DFT results

Q: What does LAK on r²SCAN geometries give for a Zn atom (bonded to 4 O; 3.23 Å from the defect) at an O vacancy holding one H (charge -1; as H on metal; the missing O was bonded to 1 In and 3 Zn; nearest metals Zn at 1.6 Å, Zn at 1.9 Å, In at 2.1 Å, Zn at 2.5 Å and Zn at 3.1 Å) in amorphous ternary oxide containing indium and zinc in a mole ratio of 1 to 5 (remark: such values missed their lab check; a learned potential made the glass; it may ionize in a larger cell; metals trap two of the electrons, and in HSE06 such forms are almost never as stable as charge +1)?
A: The quadrupole coupling C_Q of ⁶⁷Zn is -16.1 MHz.

Task: estimate the HSE06 on r²SCAN geometries result for a Zn atom (bonded to 3 O; to 4 O without the defect; 2.84 Å from the defect) at an O vacancy with one H 2.5 Å away (charge -1; as H on metal; the missing O was bonded to 1 In and 2 Zn; the metals nearest to the vacant site are Zn at 1.2 Å, In at 1.9 Å, Zn at 2.8 Å, Ga at 3.1 Å and Ga at 3.4 Å) in amorphous InGaZnO₄ with a low mass density of 5.24 g cm⁻³ (remark: such values missed their lab check; a learned potential made the glass; metals trap two of the electrons, and in HSE06 such forms are almost never as stable as charge +1).
Answer: quadrupole coupling C_Q of ⁶⁷Zn 51.3 MHz

Q: What does HSE06 on r²SCAN geometries give for a Zn atom (bonded to 4 O; 2.90 Å from the defect) at interstitial H (charge -1; as a hydroxyl; nearest metals Zn at 2.4 Å, Zn at 2.4 Å, Ga at 2.5 Å, Zn at 2.9 Å and Zn at 3.1 Å) in amorphous ternary oxide containing gallium and zinc in a mole ratio of 1 to 2 (remark: such values missed their lab check; a learned potential made the glass; metals trap two of the electrons, and in HSE06 such forms are almost never as stable as charge +1; includes a lasting rearrangement of the glass; the sign means little, as η is near 1)?
A: The quadrupole coupling C_Q of ⁶⁷Zn is 19.5 MHz.

Task: estimate the r2SCAN meta-GGA result for a Zn atom (bonded to 4 O; 3.63 Å from the defect) at an O vacancy holding one H (charge -1; as H on metal; the missing O was bonded to 2 Ga and 1 Zn; nearest metals Ga at 1.4 Å, Ga at 1.6 Å, Zn at 1.7 Å, Zn at 3.2 Å and Zn at 3.3 Å) in amorphous ternary oxide containing gallium and zinc in a mole ratio of 1 to 5 (remark: such values missed their lab check; a learned potential made the glass; it may ionize in a larger cell; metals trap two of the electrons, and in HSE06 such forms are almost never as stable as charge +1).
Answer: quadrupole coupling C_Q of ⁶⁷Zn 23.9 MHz and field-gradient asymmetry η 0.60

Task: estimate the LAK on r²SCAN geometries result for a Zn atom (with a share of the trapped electrons; neighbours O at 1.88, 1.97 and 2.13 Å; nearest metal In at 2.50 Å; 1.91 Å from the defect) at an O vacancy with one H 3.4 Å away (charge -1; as H on metal; the missing O was bonded to 4 Zn; the metals nearest to the vacant site are In at 1.8 Å, Zn at 1.9 Å, Zn at 1.9 Å, Zn at 2.7 Å and Zn at 3.1 Å) in amorphous In-Zn oxide (In:Zn = 1:3) (remark: such values missed their lab check; a learned potential made the glass; it may ionize in a larger cell; metals trap two of the electrons, and in HSE06 such forms are almost never as stable as charge +1).
Answer: quadrupole coupling C_Q of ⁶⁷Zn 25.8 MHz and field-gradient asymmetry η 0.79

Q: What does LAK on r²SCAN geometries give for a Zn atom (bonded to 4 O at 1.87 to 2.13 Å) in amorphous indium gallium zinc oxide with an atomic ratio of In:Ga:Zn = 1:3:6 (quenched sample no. 7, free of defects) (remark: such values missed their lab check; a learned potential made the glass)?
A: The quadrupole coupling C_Q of ⁶⁷Zn is -25.6 MHz.

Q: What does r²SCAN with semicore states give for a Zn atom (bonded to 4 O at 1.94 to 2.02 Å) in amorphous ternary oxide containing indium and zinc in a mole ratio of 1 to 2 (quenched sample no. 4, free of defects) (remark: such values missed their lab check; a learned potential made the glass)?
A: The quadrupole coupling C_Q of ⁶⁷Zn is 14.9 MHz.

Task: estimate the r2SCAN meta-GGA result for a Zn atom (bonded to 4 O; 3.24 Å from the defect) at an O vacancy holding one H (charge -1; as H on metal; the missing O was bonded to 2 Ga and 2 Zn; nearest metals Ga at 1.1 Å, Ga at 1.7 Å, Zn at 2.3 Å, Zn at 2.4 Å and Zn at 3.5 Å) in amorphous Ga-Zn oxide (Ga:Zn = 1:1) (remark: such values missed their lab check; a learned potential made the glass; metals trap two of the electrons).
Answer: quadrupole coupling C_Q of ⁶⁷Zn 36.9 MHz and field-gradient asymmetry η 0.71

Q: What does r2SCAN meta-GGA give for a Zn atom (bonded to 5 O; 2.61 Å from the defect) at an O vacancy holding two H (charge +2; as one H on metal and a hydroxyl; the missing O was bonded to 3 In and 1 Zn; nearest metals In at 2.0 Å, Zn at 2.3 Å, In at 2.4 Å, In at 2.8 Å and Zn at 2.8 Å) in amorphous indium gallium zinc oxide with an atomic ratio of In:Ga:Zn = 2:1:3 (remark: such values missed their lab check; a learned potential made the glass)?
A: The quadrupole coupling C_Q of ⁶⁷Zn is 13.3 MHz and the field-gradient asymmetry η is 0.65.

Task: estimate the LAK on r²SCAN geometries result for a Zn atom (bonded to 5 O; to 4 O without the defect; 2.46 Å from the defect) at interstitial H (charge -1; as a hydroxyl; nearest metals Ga at 2.3 Å, Zn at 2.5 Å, Zn at 2.8 Å, Ga at 2.9 Å and In at 2.9 Å) in amorphous indium gallium zinc oxide with an atomic ratio of In:Ga:Zn = 2:3:1 (remark: such values missed their lab check; a learned potential made the glass; it may ionize in a larger cell; metals trap two of the electrons, and in HSE06 such forms are almost never as stable as charge +1).
Answer: quadrupole coupling C_Q of ⁶⁷Zn 23.6 MHz

Q: What does HSE06 on r²SCAN geometries give for a Zn atom (bonded to 4 O; 3.71 Å from the defect) at an O vacancy (charge +2; the missing O was bonded to 1 In and 3 Zn; nearest metals Zn at 2.2 Å, In at 2.3 Å, Zn at 2.3 Å, Zn at 2.9 Å and Zn at 3.7 Å) in amorphous indium gallium zinc oxide with an atomic ratio of In:Ga:Zn = 5:1:6 (remark: such values missed their lab check; a learned potential made the glass; includes a lasting rearrangement of the glass)?
A: The quadrupole coupling C_Q of ⁶⁷Zn is -22.2 MHz.

Q: What does HSE06 on r²SCAN geometries give for a Zn atom (bonded to 4 O; 3.46 Å from the defect) at an O vacancy holding one H (charge -1; as H on metal; the missing O was bonded to 2 In and 1 Ga; nearest metals In at 2.0 Å, Ga at 2.2 Å, In at 2.3 Å, In at 3.4 Å and Ga at 3.6 Å) in amorphous indium gallium zinc oxide with an atomic ratio of In:Ga:Zn = 3:1:1 (remark: such values missed their lab check; a learned potential made the glass; metals trap two of the electrons, and in HSE06 such forms are almost never as stable as charge +1)?
A: The quadrupole coupling C_Q of ⁶⁷Zn is 39.5 MHz.

Q: What does HSE06 on r²SCAN geometries give for a Zn atom (bonded to 4 O; 3.70 Å from the defect) at an O vacancy (charge +2; the missing O was bonded to 1 In and 2 Ga; nearest metals Ga at 1.8 Å, In at 2.4 Å, Ga at 2.7 Å, Ga at 3.2 Å and In at 3.6 Å) in amorphous In-Ga-Zn oxide (In:Ga:Zn = 1:1:2) (remark: such values missed their lab check; a learned potential made the glass)?
A: The quadrupole coupling C_Q of ⁶⁷Zn is -11.4 MHz.